Computed values

| compound | symmetry | method | highest magnetic moment on any atom [μ_B] | μ_0M_s [T] | min(E_non-FM) − E_FM [meV per magnetic atom] |
|---|---|---|---|---|---|
| Li₂MnCl₄ | C2/m | r2SCAN+rVV10 | 4.40 | 0.00 | -4.7 |